First-principles data

Crystal; Symmetry; Case; Functional; Calculated band gap [eV]; experiment
CSi; P3m1; uniaxial strain ε = +2% along [1-100]; GW (G0W0@PBE); 1.26; unstrained CSi (4H): band gap = 3.2 eV (approximate value)
STeZn2; R3m; (0001)-plane biaxial strain: +0.75%; PBE+D3(BJ); 0.39; unstrained ZnS0.5Te0.5 (alloy): band gap = 2.36 eV
Al2AsP; P3m1; -; GW (G0W0@PBE); 2.41; -
AlBP2; P-4m2; -; PBE0@PBE; 1.94; -